Simulation summary

Formula & Symmetry & System & Functional & Remark & WF [eV] \\
\hline
ZrNbAlC & P-3m1 & (10-10) surface, 8.3 Å film & HSE06 & - & 3.90 \\
Hf$_{6}$GaSb$_{2}$ & P$\bar{6}$2m, No. 189 & (10$\bar{1}$0)-oriented surface, 19.4 Å film & PBEsol & - & 3.92 \\
Zr2VTe6 & - & sheet & HISS & doubtful: this k-mesh is coarse for a metal & 5.22 \\
Ti$_{6}$In$_{2}$N & Fm$\bar{3}$m, No. 225 & (111)-oriented surface, 14.3 Å film & r²SCAN+SOC & - & 4.54 \\
Ca$_{2}$Pt$_{2}$Ge & Fdd2, No. 43 & (100)-oriented surface, 4.9 Å film & PBEsol & - & 3.59 \\
HfFeGe & P4/nmm, No. 129 & (001)-oriented surface, 12.4 Å film & N12 & - & 3.13 \\
NbW & Fd$\bar{3}$m, No. 227 & (111)-oriented surface, 11.1 Å film & PBEsol & - & 3.60 \\
Sr$_{2}$PdCuAs$_{4}$ & - & (110) film, about 8 Å thick (on the ordered crystal's own axes), with Ni for the outermost Pd & optB88-vdW & - & 3.87 \\
ZrWSi & - & (001) film, about 8 Å thick (on the ordered crystal's own axes), with Ti for the outermost Zr & PBEsol & - & 4.53 \\
MgAu2Ga & P63/mmc & (10-10) surface, 3.8 Å film & MGGAC & doubtful & 4.23 \\
PtNb2S6 & - & sheet & HSE06 & doubtful & 5.84 \\
CaPd$_{2}$Sn & Pna2$_{1}$, No. 33 & (100)-oriented surface, 11.2 Å film & PBEsol & - & 3.39 \\
Zr2PtPdGa2 & P-6m2 & (11-20) surface, 11.2 Å film & HSE06 & - & 4.54 \\
Hf$_{2}$Pd$_{2}$Au & - & (001) film, about 10 Å thick (on the ordered crystal's own axes), with Ni for the outermost Au & PBEsol & - & 4.21 \\
ordered Hf$_{0.8}$Ti$_{0.2}$N & I4/m, No. 87 & (100)-oriented surface, 10.6 Å film & MS1 & - & 2.26 \\
Pd7CuAs2 & I4/mmm & (100) surface, 5.9 Å film & optB88-vdW & - & 4.74 \\
Au$_{2}$Ga$_{2}$Sn & P6$_{3}$/mmc, No. 194 & (0001)-oriented surface, 12.8 Å film & rev-vdW-DF2 & - & 4.36 \\
ScAuGa & P6$_{3}$/mmc, No. 194 & (11$\bar{2}$0)-oriented surface, 8.8 Å film & mBEEF & - & 4.52 \\
Hf$_{2}$Ge & I4/mcm, No. 140 & (101)-oriented surface, 4.1 Å film & PBEsol & - & 3.85 \\
AgCuAl$_{4}$ & P3m1, No. 156 & (11$\bar{2}$0)-oriented surface, 7.1 Å film & r2SCAN & doubtful & 4.13 \\
Sc$_{4}$RuCo & I422, No. 97 & (100)-oriented surface, 9.4 Å film & r²SCAN+rVV10 & - & 2.65 \\
Rh$_{2}$Pd & P$\bar{3}$m1, No. 164 & (0001)-oriented surface, 6.6 Å film & TASK & - & 4.70 \\
VAu & P2$_{1}$/m, No. 11 & (100)-oriented surface, 8.2 Å film & HISS & - & 4.45 \\
LaY2Sc2 & - & (101) film, about 12 Å thick (on the ordered crystal's own axes) & BEEF-vdW & - & 3.18 \\
MnFe$_{3}$PtNi$_{3}$ & Imm2, No. 44 & (010)-oriented surface, 9.0 Å film & PBEsol & - & 4.73 \\
Mg$_{5}$Rh$_{4}$Ga$_{2}$ & P$\bar{1}$, No. 2 & (001)-oriented surface, 7.5 Å film & r²SCAN+D3(BJ)-ATM+SOC & - & 3.90 \\
Sc$_{4}$PdGa$_{3}$ & P4/mmm, No. 123 & (110)-oriented surface, 7.0 Å film & r2SCAN & - & 3.92 \\
ScMnSi & P4/nmm, No. 129 & (100)-oriented surface, 3.7 Å film & HSE06 & doubtful & 3.24 \\
TiTaSi & - & (100) film, about 11 Å thick (on the ordered crystal's own axes), with Hf for the outermost Ti & PBEsol & - & 4.13 \\
TiZn$_{3}$ & P6$_{3}$/mmc, No. 194 & (0001)-oriented surface, 4.3 Å film & r2SCAN & - & 4.48 \\
RuZn4 & I4/m & (110) surface, 4.4 Å film & HISS & - & 3.11 \\
Au$_{8}$In & C2/m, No. 12 & (100)-oriented surface, 17.2 Å film & HSE12s & doubtful & 4.80 \\